Calculated properties

Compound & Space group & System & measured & Method & Result \\
\hline
FeLiP & P4/nmm & - & - & GGA-PBEsol & density ρ 4.02 g cm⁻³; density of states at the Fermi level 0.51 per eV per atom \\
In$_3$CuRu$_2$Zr$_3$ & P$\bar{6}$2m & (30$\bar{3}$2) face & - & r²SCAN & surface formation energy 1.60 J m⁻² \\
Tc$_3$N & P6$_3$/mmc & - & - & r²SCAN & elastic shear modulus 177 GPa; E 455 GPa \\
LiSr4CeZn4P7 & R3m & - & - & r²SCAN & mean atomic volume 22.2 Å3/atom \\
WBi$_4$O$_8$Te & Ima2 & (100) face & - & r²SCAN & surface formation energy 0.43 J m⁻² \\
Hf2Te3 & P63/mmc & - & - & rev-vdW-DF2 & magnetic moment 0.00 Bohr magnetons per atom \\
In2(PO4)F & Pna21 & - & - & HSE & computed E$_g$ (direct) 3.65 eV; density ρ 4.54 g cm⁻³; E$_{compound}$ − E$_{competing}$ phases 15 meV atom⁻¹ \\
Li2Te & P4/nmm & - & Li2Te (fluorite, Fm-3m): density 3.39 g/cm³ (X-ray) & HSE & computed E$_g$ (direct) 3.09 eV; computed band gap in the presence of spin-orbit coupling 2.46 eV; density ρ 3.69 g cm⁻³; E$_{compound}$ − E$_{competing}$ phases 59 meV atom⁻¹ \\
Al$_6$Tl$_4$K$_4$Si$_6$O$_{24}$ClF & P23 & - & - & HSE & computed E$_g$ (direct) 5.76 eV \\
WHg$_2$O$_4$ & C2/c & temperature: 600, bands: hse06, carriers: holes, doping: 19 & - & AMSET without the carriers' screening of phonons (r²SCAN's bands fitted to HSE06's, with spin-orbit coupling) & AMSET-calculated hole mobility μ$_h$ at 600 K 4 cm²/Vs; hole mobility μ$_h$ at 600 K along the second-highest-mobility axis (AMSET) 3 cm²/Vs; ratio of POP to total scattering rate for holes in the pristine crystal at T = 600 K 93 %; intrinsic hole–polar-phonon scattering rate at 600 K 442.5 per ps; AMSET carrier mobility at a p-type doping level of 10¹⁹ cm⁻³ and T = 600 K 4 cm²/Vs; electrical conductivity σ computed with AMSET for 10¹⁹ cm⁻³ hole doping at 600 K 6 S/cm \\
V$_3$Nb$_4$ & P6/mmm & - & - & GGA-PBEsol & density ρ 7.87 g cm⁻³; E$_{compound}$ − E$_{competing}$ phases 68 meV atom⁻¹; density of states at the Fermi level 1.31 per eV per atom \\
GaSc$_2$Cu$_3$O$_6$ & P6$_3$/mcm & - & - & HSE & HSE06 maximum zone-center phonon frequency without the non-analytical term correction 752 cm-1; band strength A of the most intense infrared absorption with the HSE06 hybrid functional 5348 km/mol per formula unit; total IR intensity per unit volume (HSE06) 54.23 km/mol per Å³; fraction of the total IR intensity in the strongest line (HSE06) 67 %; strongest IR-active phonon frequency from the HSE06 hybrid functional 355 cm-1 \\